Simulation summary

compound	functional	remark	coordination bond length V-Cl, central atom to ligand [Å]	intrinsic atomic orbital charge on the central V [e]	QTAIM charge on the central V [e]	through-space distance between the two central atoms [Å]
gaseous [VCl4]2	PBE0-D3(BJ)	a ground state's spin is unsure	2.123	1.16	1.88	4.923